At the MS2 level, rock salt lithium chloride(1 1 0) surface (7.2 Å slab) shows a CBM depth below vacuum of 1.4 eV. According to PBEsol, rhombohedral C2HfTa(11-20) surface (R-3m, No. 166) (6.4 Å slab) has a density of states N(E) averaged over approximately EF ± 0.2 eV of 0.429 states/eV per atom. According to PBE+D3(BJ), trigonal S4Se2Sn3 (P3m1, No. 156) has a length of lattice vector a of 3.720 angstrom, a c lattice constant of 17.58 angstrom, a crystallographic density Dx of 5.061 g/cc, a mean nearest-neighbour distance of 2.619 angstrom and a Se–neighbour distance averaged over the 3 closest atoms of 2.690 angstrom. At the PBEsol level, α-lithium gallium oxide(11-20) surface (5.8 Å slab) shows a mean nearest-neighbour distance of 1.912 angstrom, a film thickness (nucleus to nucleus) of 4.400 angstrom and a minimum distance between any two atoms of 1.840 angstrom.